Calculated properties

At the GFN1-xTB (tight binding) level, Pb$_5$Sn$_2$Te$_7$ in Immm, no. 71 shows a G$_{VRH}$ of 53.10 GPa, an E$_{Hill}$ of 135.2 GPa, a Hill-averaged Poisson ratio of 0.273, a polycrystalline longitudinal elastic wave velocity v$_l$ of 4.349 km/s, a polycrystalline transverse sound velocity of 2.431 km/s and a Debye characteristic temperature from elastic data of 263.5 K. According to MACE-MPA-0 (machine-learned potential), ordered In$_{0.25}$Ga$_{0.75}$As$_{0.25}$Sb$_{0.75}$ in Amm2, no. 38 has a G$_{VRH}$ of 23.90 GPa, an E$_{Hill}$ of 61.37 GPa, a Hill-averaged Poisson ratio of 0.284, a Vickers hardness H$_V$ from an empirical formula of 3.609 GPa, a polycrystalline longitudinal elastic wave velocity v$_l$ of 3.856 km/s and a polycrystalline transverse sound velocity of 2.118 km/s. According to PET-OMat-S (machine-learned potential), NiAg$_3$Al$_3$ in R3m, no. 160 has a G$_{VRH}$ of 30.45 GPa, an E$_{Hill}$ of 82.61 GPa, an elastic tensor component C$_{11}$ of 134.1 GPa, an elastic tensor component C$_{12}$ of 76.45 GPa, an elastic tensor component C$_{13}$ of 66.77 GPa and an elastic tensor component C$_{33}$ of 178.4 GPa. At the PET-MAD-S 1.6 (machine-learned potential) level, In$_3$LaAs$_2$ in P$\bar{3}$m1, no. 164 shows a G$_{VRH}$ of 10.17 GPa, an E$_{Hill}$ of 28.89 GPa, an elastic tensor component C$_{11}$ of 79.01 GPa, an elastic tensor component C$_{12}$ of 73.86 GPa, an elastic tensor component C$_{13}$ of 29.25 GPa and an elastic tensor component C$_{33}$ of 119.8 GPa. At the MACE-MPA-0 (machine-learned potential) level, SrMnPtAs$_2$ in F222, no. 22 shows a G$_{VRH}$ of 21.62 GPa, an E$_{Hill}$ of 57.45 GPa, a largest normal-mode wavenumber at the simulation cell's Brillouin-zone center of 177.7 cm-1, a Hill-averaged Poisson ratio of 0.329, a polycrystalline longitudinal elastic wave velocity v$_l$ of 3.312 km/s and a polycrystalline transverse sound velocity of 1.673 km/s. At the EAM (force field) level, Fe7Ni9 in I4/mmm (remark: not the ground state; doubtful: it relaxed to a cell whose proportions differ from the given one's by over 8%) shows a G$_{VRH}$ of 56.75 GPa, an E$_{Hill}$ of 150.4 GPa, an elastic tensor component C$_{11}$ of 168.7 GPa, an elastic tensor component C$_{12}$ of 134.1 GPa, an elastic tensor component C$_{13}$ of 127.3 GPa and an elastic tensor component C$_{33}$ of 176.9 GPa. At the PET-OMat-S (machine-learned potential) level, Ti$_3$Pb in Cmcm, no. 63 shows a G$_{VRH}$ of 23.41 GPa, an E$_{Hill}$ of 65.30 GPa, a Hill-averaged Poisson ratio of 0.394, a polycrystalline longitudinal elastic wave velocity v$_l$ of 4.149 km/s, a polycrystalline transverse sound velocity of 1.732 km/s and a Debye characteristic temperature from elastic data of 219.9 K. According to SevenNet-0+D3(BJ) (machine-learned potential), CdHfF6 in P4/mmm has a G$_{VRH}$ of 17.67 GPa, an E$_{Hill}$ of 46.26 GPa, an elastic tensor component C$_{11}$ of 187.6 GPa, an elastic tensor component C$_{12}$ of 22.91 GPa, an elastic tensor component C$_{13}$ of 2.01 GPa and an elastic tensor component C$_{33}$ of 38.40 GPa. According to PET-OMat-S (machine-learned potential), TiV$_2$CN$_2$ in I4/mmm, no. 139 has a G$_{VRH}$ of 169.0 GPa, an E$_{Hill}$ of 421.3 GPa, a largest normal-mode wavenumber at the simulation cell's Brillouin-zone center of 707.2 cm-1, a Hill-averaged Poisson ratio of 0.247, a polycrystalline longitudinal elastic wave velocity v$_l$ of 9.389 km/s and a polycrystalline transverse sound velocity of 5.445 km/s. At the MACE-MPA-0 (machine-learned potential) level, Ta$_3$Fe$_5$ in R32, no. 155 shows a G$_{VRH}$ of 73.61 GPa, an E$_{Hill}$ of 194.5 GPa, an elastic tensor component C$_{11}$ of 272.8 GPa, an elastic tensor component C$_{12}$ of 124.9 GPa, an elastic tensor component C$_{13}$ of 138.6 GPa and an elastic tensor component C$_{33}$ of 282.2 GPa. According to r2SCAN, TlGaF6 in R-3 has a G$_{VRH}$ of 24.64 GPa, an E$_{Hill}$ of 59.70 GPa, an elastic tensor component C$_{11}$ of 59.13 GPa, an elastic tensor component C$_{12}$ of 3.53 GPa and an elastic tensor component C$_{13}$ of 32.40 GPa. At the PET-OMat-S (machine-learned potential) level, W$_2$IrPtNi$_2$ in P4mm, no. 99 (at the lattice parameters of W$_2$CoPtNi$_2$) shows a G$_{VRH}$ of 130.0 GPa, an E$_{Hill}$ of 344.3 GPa, an elastic tensor component C$_{11}$ of 559.9 GPa, an elastic tensor component C$_{12}$ of 182.1 GPa, an elastic tensor component C$_{13}$ of 256.3 GPa and an elastic tensor component C$_{33}$ of 437.3 GPa. At the PET-OMat-S (machine-learned potential) level, Fe$_2$Mn$_3$Pd$_4$ in C2/m, no. 12 (remark: not the ground state) shows a G$_{VRH}$ of 48.50 GPa, an E$_{Hill}$ of 116.8 GPa, a Hill-averaged Poisson ratio of 0.203, a polycrystalline longitudinal elastic wave velocity v$_l$ of 3.778 km/s, a polycrystalline transverse sound velocity of 2.305 km/s and a Debye characteristic temperature from elastic data of 313.0 K. At the PET-OMat-S (machine-learned potential) level, TiTa$_2$Mo in P4/mmm, no. 123 shows a G$_{VRH}$ of 39.02 GPa, an E$_{Hill}$ of 108.5 GPa, an energy relative to the Immm phase of 1.87 meV atom⁻¹, a Hill-averaged Poisson ratio of 0.391, a polycrystalline longitudinal elastic wave velocity v$_l$ of 4.231 km/s and a polycrystalline transverse sound velocity of 1.792 km/s. According to HSE06, CrPtGa in P3m1, no. 156 (remark: doubtful: the cell is unstable against strain in DFT) has a G$_{VRH}$ of 41.96 GPa, an E$_{Hill}$ of 114.6 GPa, an elastic tensor component C$_{11}$ of 225.3 GPa, an elastic tensor component C$_{12}$ of 154.8 GPa, an elastic tensor component C$_{13}$ of 73.75 GPa and an elastic tensor component C$_{33}$ of 229.8 GPa. According to MACE-MPA-0 (machine-learned potential), Li8ZrSnO8 in Amm2 has a G$_{VRH}$ of 39.63 GPa, an E$_{Hill}$ of 101.5 GPa, a Hill-averaged Poisson ratio of 0.281, a polycrystalline longitudinal elastic wave velocity v$_l$ of 6.313 km/s, a polycrystalline transverse sound velocity of 3.484 km/s and a Debye characteristic temperature from elastic data of 517.9 K. In the lab, Sb (R-3m) shows a Young's modulus of 77.9 GPa (as-cast). In the lab, Sb (trigonal, R-3m) shows a shear modulus of 20 GPa. At the BEEF-vdW level, antimony (Sb) in C2/m, no. 12 shows a G$_{VRH}$ of 15.92 GPa and an E$_{Hill}$ of 39.92 GPa. According to MACE-MPA-0 (machine-learned potential), MgZrCoRh in P$\bar{4}$2m, no. 111 (at the lattice parameters of MgZrRuRh) has a G$_{VRH}$ of 47.88 GPa, an E$_{Hill}$ of 124.1 GPa, an elastic tensor component C$_{11}$ of 157.3 GPa, an elastic tensor component C$_{12}$ of 83.62 GPa, an elastic tensor component C$_{13}$ of 69.16 GPa and an elastic tensor component C$_{33}$ of 153.8 GPa. According to MACE-MPA-0 (machine-learned potential), ZrNiGe2 in P4/nmm has a G$_{VRH}$ of 71.56 GPa, an E$_{Hill}$ of 178.2 GPa, an elastic tensor component C$_{11}$ of 212.4 GPa, an elastic tensor component C$_{12}$ of 85.18 GPa, an elastic tensor component C$_{13}$ of 90.10 GPa and an elastic tensor component C$_{33}$ of 127.2 GPa. At the MACE-MPA-0 (machine-learned potential) level, SrPtGa$_6$ in P4/mmm, no. 123 shows a G$_{VRH}$ of 28.56 GPa, an E$_{Hill}$ of 74.39 GPa, an elastic tensor component C$_{11}$ of 99.88 GPa, an elastic tensor component C$_{12}$ of 34.95 GPa, an elastic tensor component C$_{13}$ of 47.99 GPa and an elastic tensor component C$_{33}$ of 104.8 GPa. At the PET-MAD-S 1.6 (machine-learned potential) level, Ga2AlN2P in Imm2 shows a G$_{VRH}$ of 81.49 GPa, an E$_{Hill}$ of 205.1 GPa, a Hill-averaged Poisson ratio of 0.258, a Vickers hardness H$_V$ from an empirical formula of 12.31 GPa, a polycrystalline longitudinal elastic wave velocity v$_l$ of 7.406 km/s and a polycrystalline transverse sound velocity of 4.227 km/s. According to PET-OMat-S (machine-learned potential), MnCoFe2Ni2 in P2/m has a G$_{VRH}$ of 86.80 GPa, an E$_{Hill}$ of 192.6 GPa, a Hill-averaged Poisson ratio of 0.109, a polycrystalline longitudinal elastic wave velocity v$_l$ of 4.781 km/s, a polycrystalline transverse sound velocity of 3.166 km/s and a Debye characteristic temperature from elastic data of 464.3 K. According to r2SCAN, Sr3AsClBr2 in P4/mmm has a G$_{VRH}$ of 21.45 GPa, an E$_{Hill}$ of 52.94 GPa, an elastic tensor component C$_{11}$ of 82.25 GPa, an elastic tensor component C$_{12}$ of 10.04 GPa and an elastic tensor component C$_{13}$ of 8.83 GPa. According to MACE-MPA-0 (machine-learned potential), Au2In2SnSb in R3m has a G$_{VRH}$ of 11.38 GPa, an E$_{Hill}$ of 32.10 GPa, an elastic tensor component C$_{11}$ of 70.91 GPa, an elastic tensor component C$_{12}$ of 48.54 GPa, an elastic tensor component C$_{13}$ of 54.66 GPa and an elastic tensor component C$_{33}$ of 78.96 GPa. According to PET-OMat-S (machine-learned potential), Ta5W4Ru in P4/mmm has a G$_{VRH}$ of 81.91 GPa, an E$_{Hill}$ of 220.7 GPa, an elastic tensor component C$_{11}$ of 365.0 GPa, an elastic tensor component C$_{12}$ of 186.8 GPa, an elastic tensor component C$_{13}$ of 172.2 GPa and an elastic tensor component C$_{33}$ of 372.0 GPa. According to PET-OMat-S (machine-learned potential), Ru$_2$CoNiAl$_4$ in P4mm, no. 99 (at the lattice parameters of Ru$_2$PtNiAl$_4$) has a G$_{VRH}$ of 81.28 GPa, an E$_{Hill}$ of 203.9 GPa, an elastic tensor component C$_{11}$ of 208.2 GPa, an elastic tensor component C$_{12}$ of 106.1 GPa, an elastic tensor component C$_{13}$ of 89.26 GPa and an elastic tensor component C$_{33}$ of 261.5 GPa. At the SevenNet-0 (machine-learned potential) level, Rh$_2$Cu$_4$Al$_9$ in P$\bar{3}$m1, no. 164 shows a G$_{VRH}$ of 24.77 GPa, an E$_{Hill}$ of 69.37 GPa, an elastic tensor component C$_{11}$ of 145.9 GPa, an elastic tensor component C$_{12}$ of 102.1 GPa, an elastic tensor component C$_{13}$ of 89.37 GPa and an elastic tensor component C$_{33}$ of 195.4 GPa. At the PET-OMAD-S (machine-learned potential) level, ScSnN$_2$ in P4/mmm, no. 123 shows a G$_{VRH}$ of 92.33 GPa, an E$_{Hill}$ of 234.0 GPa, an elastic tensor component C$_{11}$ of 329.6 GPa, an elastic tensor component C$_{12}$ of 76.83 GPa, an elastic tensor component C$_{13}$ of 106.6 GPa and an elastic tensor component C$_{33}$ of 270.0 GPa. According to PET-OMat-S (machine-learned potential), TiNiC2 in P4/nmm has a G$_{VRH}$ of 71.23 GPa, an E$_{Hill}$ of 191.3 GPa, an elastic tensor component C$_{11}$ of 283.9 GPa, an elastic tensor component C$_{12}$ of 198.8 GPa, an elastic tensor component C$_{13}$ of 113.8 GPa and an elastic tensor component C$_{33}$ of 407.0 GPa. At the PBEsol level, sodium hydrogen selenide (NaHSe) in P2$_1$/m, no. 11 shows a G$_{VRH}$ of 7.20 GPa, an E$_{Hill}$ of 19.30 GPa, a Hill-averaged Poisson ratio of 0.340, a polycrystalline longitudinal elastic wave velocity v$_l$ of 3.127 km/s and a polycrystalline transverse sound velocity of 1.541 km/s. According to EAM (force field), Co$_4$Pt$_3$Ni$_3$ in P3m1, no. 156 has a G$_{VRH}$ of 58.39 GPa, an E$_{Hill}$ of 158.6 GPa, an elastic tensor component C$_{11}$ of 263.8 GPa, an elastic tensor component C$_{12}$ of 166.0 GPa, an elastic tensor component C$_{13}$ of 132.9 GPa and an elastic tensor component C$_{33}$ of 289.3 GPa. At the GFN1-xTB (tight binding) level, Ag8Cu in P-3m1 shows a G$_{VRH}$ of 22.53 GPa, an E$_{Hill}$ of 63.27 GPa, an elastic tensor component C$_{11}$ of 141.0 GPa, an elastic tensor component C$_{12}$ of 93.69 GPa, an elastic tensor component C$_{13}$ of 91.24 GPa and an elastic tensor component C$_{33}$ of 153.1 GPa.